Within DFT-r2SCAN, Cu(Zn) Σ11 (113)/[1-10] symmetric tilt grain boundary, fcc Cu host with Zn at the boundary (areal solute density 1/0.85 nm⁻²) (remark: not checked against measurements) is found to have a solute segregation energy at the fracture surface, lowest-energy site of both surfaces, relative to a substitutional site in bulk Cu (negative means attraction to the surface) of -0.32 eV.